Calculated properties

DFT (PBEsol) predicts that the (112̄0) surface of InGa₃C₃ (P6̄m2) (film 8.6 angstroms in thickness) has a work function of 4.42 eV.
DFT (PBEsol) predicts that Al₂NiAg (P2/m) (remark: doubtful: it includes the strain energy of another functional's geometry) has an energy of mixing from AlAg and AlNi in the R-3m structure of 65.16 meV/atom.
MACE-MPA-0 (machine-learned potential) gives In_{Cd} (site 1 of 2) in ordered Mg₀.₂₅Cd₀.₂₅Zn₀.₅O (Pm) (1 of 4 replaced) a substitution energy of -0.61 eV.
MACE-MPA-0+D3(BJ) (machine-learned potential) predicts that Ti₂N₂O (Cmc2₁) has a volume of 16.0 Å³ per atom.